formula  symmetry  functional  result
orthorhombic CrPrCaO₄  Cmc2₁  r2SCAN+U  lowest optical vibration at Γ 60 cm⁻¹
cubic MnMg₃S₄  P4̄3m  r2SCAN  lowest optical vibration at Γ 110 cm⁻¹
orthorhombic AlLu₃O₆  Cmc2₁  r2SCAN+rVV10  lowest optical vibration at Γ 77 cm⁻¹; highest vibration at Γ, with the longitudinal shift 815 cm⁻¹
trigonal AlGeTe₃  P3̄1m  r2SCAN+D4  lowest optical vibration at Γ 63 cm⁻¹; highest vibration at Γ, with the longitudinal shift 301 cm⁻¹; static permittivity across the layers 6.52
tetragonal MnZn₃S₄  I4̄2m  r2SCAN+rVV10  lowest optical vibration at Γ 89 cm⁻¹
Al2VO5  Cmcm  r2SCAN+U  lowest optical vibration at Γ -149 cm⁻¹
rhombohedral Bi₃AsTe₆  R3m  r2SCAN+D4  lowest optical vibration at Γ 11 cm⁻¹; highest vibration at Γ, with the longitudinal shift 175 cm⁻¹
monoclinic FeSrSbO₅  C2/c  r2SCAN  lowest optical vibration at Γ 59 cm⁻¹
tetragonal Zn₃HgTe₄  I4̄2m  r2SCAN+rVV10  lowest optical vibration at Γ 37 cm⁻¹; highest vibration at Γ, with the longitudinal shift 203 cm⁻¹
rhombohedral WGd₆O₁₂  R3̄  r2SCAN  lowest optical vibration at Γ 85 cm⁻¹
triclinic CuGd₂LaO₆  P1̄  r2SCAN+U  lowest optical vibration at Γ 83 cm⁻¹
tetragonal InZn₂AgTe₄  I4̄2m  r2SCAN+rVV10  lowest optical vibration at Γ 40 cm⁻¹; highest vibration at Γ, with the longitudinal shift 193 cm⁻¹
cubic SnIn₄Se₄  Pa3̄  r2SCAN+rVV10  lowest optical vibration at Γ 35 cm⁻¹; highest vibration at Γ, with the longitudinal shift 224 cm⁻¹; polar coupling factor 1/ε∞ − 1/ε0 0.0364
hedenbergite (FeCaSi₂O₆)  -  r2SCAN+U  lowest optical vibration at Γ 106 cm⁻¹
hexagonal Ga₂Y  P6/mmm  PBEsol  lowest optical vibration at Γ 45 cm⁻¹; highest vibration at Γ, without the longitudinal shift 274 cm⁻¹; frequency of Y in step with its own copies 117.3 cm⁻¹
trigonal ZrGa₂F₆  P3̄m1  r2SCAN+rVV10  lowest optical vibration at Γ -31 cm⁻¹; highest vibration at Γ, without the longitudinal shift 615 cm⁻¹
monoclinic Ti₂Si₂O₇  C2/m  r2SCAN  lowest optical vibration at Γ 145 cm⁻¹
orthorhombic Bi₂RhBa  Cmcm  PBEsol  lowest optical vibration at Γ 25 cm⁻¹; highest vibration at Γ, without the longitudinal shift 182 cm⁻¹; root-mean-square frequency of the vibrations 101.6 cm⁻¹
monoclinic SnFeLaSrO₆  Pc  r2SCAN+U  lowest optical vibration at Γ 89 cm⁻¹
tetragonal FeCa₂LiN₂  P4₂/mnm  r2SCAN  lowest optical vibration at Γ 141 cm⁻¹
Ca4MnTe5  I-4  r2SCAN+rVV10  lowest optical vibration at Γ 40 cm⁻¹
mcbirneyite (V₂Cu₃O₈)  -  r2SCAN+U  lowest optical vibration at Γ 64 cm⁻¹
monoclinic Mo₂LaO₆  P2₁  r2SCAN+U  lowest optical vibration at Γ 69 cm⁻¹
monoclinic BaGe₇N₁₀  Pc  lattice dynamics at Γ (perturbation theory in HSE06, with r2SCAN's k-mesh correction)  lowest optical vibration at Γ 25 cm⁻¹; highest vibration at Γ, without the longitudinal shift 998 cm⁻¹
cubic Fe₄NiZnO₈  F4̄3m  r2SCAN+U  lowest optical vibration at Γ 122 cm⁻¹
triclinic Na₂LiMnCO₇P  P1  r2SCAN+U  lowest optical vibration at Γ 61 cm⁻¹
tetragonal V₂CoNa₂O₇  P4̄2₁m  r2SCAN+U  lowest optical vibration at Γ -55 cm⁻¹
scheelite-type CrYO₄  -  r2SCAN+U  lowest optical vibration at Γ 149 cm⁻¹
CoMn2O4  I41/amd  r2SCAN+U  lowest optical vibration at Γ 128 cm⁻¹
orthorhombic HgMg₂S₃  Cmc2₁  r2SCAN+rVV10  lowest optical vibration at Γ 36 cm⁻¹; highest vibration at Γ, with the longitudinal shift 409 cm⁻¹
orthorhombic NiSc₃C₄  Immm  r2SCAN  lowest optical vibration at Γ 199 cm⁻¹; highest vibration at Γ, without the longitudinal shift 1042 cm⁻¹
kesterite-type ZnCu₂SiTe₄  -  r2SCAN+rVV10  lowest optical vibration at Γ 56 cm⁻¹; highest vibration at Γ, with the longitudinal shift 345 cm⁻¹; polar coupling factor 1/ε∞ − 1/ε0 0.0104